Within DFT (r2SCAN), Cr3GaN in P-4m2 is found to have a V/N of 12.5 Å^3/atom.
LiMgSCl in Pmc21 was studied in DFT (r2SCAN), where its V/N equals 21.9 Å^3/atom.
TlTaOI4 in C2/m was studied in r2SCAN+rVV10, where its V/N equals 31.8 Å^3/atom.
monoclinic O7Si2Tl2 in C2/m, no. 12 was studied in hybrid DFT (HSE06), where its V/N equals 12.7 Å^3/atom.